First-principles data

rhombohedral Ge7STe6 (#166) | OFR2 | calculated band gap: 0.17 eV
tetragonal CsRb3S2 (#115) | TASK | hole mass (harmonic mean over directions): 2.538 m_e
orthorhombic ZrSnTe4 (#36), at a pressure of 1.5 GPa | rev-vdW-DF2 | volume: 30.0 Å³ per atom
ZnGaAsS (R3m), -1.6% biaxial strain in the (0001) plane | PET-MAD-S 1.6 (machine-learned potential) | volume: 20.9 Å³ per atom
Pb2SiC (R3m) | r2SCAN | density of states within about 0.2 eV of the Fermi level: 0.294 states/eV per atom
tetragonal FePd4Ni4 (#139), biaxially strained by +1.5% in the (110) plane | r2SCAN | density of states within about 0.2 eV of the Fermi level: 0.800 states/eV per atom | spin polarisation near the Fermi level: -67.44 % | largest spin moment on one atom: 3.396 μB | energy relative to the unstrained cell: 3.496 meV/atom | mean in-plane stress, positive in tension: 2.768 GPa
rhombohedral Ti3MoCu4 (#166) | MACE-MPA-0 (machine-learned potential) (remark: without LO-TO splitting) | top optical phonon: 249 cm⁻¹
PbHgS2 (C2/m) | r2SCAN | density of states within about 0.2 eV of the Fermi level: 0.042 states/eV per atom
Pt2Pb5 (R-3m) | HISS+SOC | calculated band gap: 0.00 eV
orthorhombic Sc2O3 (#60) | r2SCAN | calculated smallest direct gap: 4.179 eV [lab value: Sc2O3 (Ia-3): band gap = 5.7 eV]
MnPt2Pd8 (C2/m), spins alternating (001) planes | PBEsol | calculated band gap: 0.00 eV
orthorhombic Fe4Pd3Pt2 (#44) | r2SCAN | net moment: 1.60 μB per atom